First-principles data

The reaction HfCp(NMe2)3 → C11H22HfN3* + H* (by C-H scission; HfCp(NMe2)3 = (cyclopentadienyl)tris(dimethylamido)hafnium) at a full inhibitor layer of trichloro(propyl)silane (bound by Si(nPr)Cl3 → SiC3H7Cl* + 2 Cl*; 1.3 per nm²), less one molecule per cell, on pristine Ru(0001) (A = 1.57 nm² per cell) was studied in r2SCAN+rVV10 (remark: the inhibitors move aside, over an unknown barrier), where its Bader charge of the reacting Ru atom at the transition state equals 0.06 e, its Bader charge of the reacting C atom at the transition state equals 0.21 e and its Bader charge of the reacting H atom at the transition state equals -0.02 e.